Simulation summary

Calculations on a B–H defect pair (B_Al–H_i) in wurtzite AlN (P6_3mc) (overall spin moment 1 μB when the defect charge is 0, 0 μB when it is -1, metastable arrangement when it is -1) with DD-r2SCAN (remark: one charge is never the lowest (negative U); such barriers missed their lab check, and real ones can be far lower) yield a classical barrier to electron trapping by the defect in charge state 0, from configuration-coordinate curves of 0.00 eV and a Marcus-theory energy barrier to electron capture, initial charge 0 of 0.01 eV.